DFT results

Crystal  Space group  Case  Functional  Modulus of rigidity (G) [GPa]  Tensile modulus [GPa]
Lu2Be4O  P-6m2, No. 187  -  r2SCAN  63.7  157
Rb2BiAuO4  P-1, No. 2  -  r2SCAN  13  33
Sm2MnN3  Immm  -  PBE  100  247
ScGeTe  P4/nmm, No. 129  treated as non-magnetic  r2SCAN  40  100
monoclinic SiAs  C2/m  -  r2SCAN  17  41
CaVSiO5  Cc, No. 9  -  r2SCAN  71  179
HoMo2Ru4Ge2  P4/mmm  -  PBE  80  209
K2PtC2  P63/mmc, No. 194  -  r2SCAN  18  47
Hf3Co2IrSn3  P-62m  -  r2SCAN  78  200
BeMnAlO4  P212121, No. 19  -  r2SCAN+U  115  290
Cs3Ag3C16Cl6  Pm  -  r2SCAN+rVV10  37  92
CsRb2PdF5  P4/mbm, No. 127  -  r2SCAN+rVV10  16  41
SmTiSi  P4/nmm, No. 129  -  PBE  37  97
GdSc2B6  P6/mmm, No. 191  -  r2SCAN  178  403
TiVNi  Cmcm, No. 63  -  r2SCAN  57  152
LaAuBiSb  P4/nmm, No. 129  -  r2SCAN  28  73